Calculated properties

With r2SCAN+rVV10, we obtain for tricarbonyl(trimethylenemethane)ruthenium adsorbed on a full inhibitor layer of pinacolborane (bound by HBpin → HBpin*; 2.2 per nm²), less one molecule per cell, on bare TiN(100) slab (simulation cell cross-section 1.78 nm²) (remark: its electronic state is in doubt; the inhibitors move aside, over an unknown barrier) a minimum O(molecule)–Ti(surface) distance of 2.43 Å, a height of the precursor Ru atom above the topmost heavy atom of the undisturbed layer of -0.3 Å and a total Bader charge of the adsorbed molecule of -0.13 e.